First-principles data

In-site Mn in bixbyite indium oxide (indium site with C2 site symmetry, charge +2, 2 unpaired electrons) was studied in r2SCAN, where its Mn off-site displacement Δr equals 0.03 Å.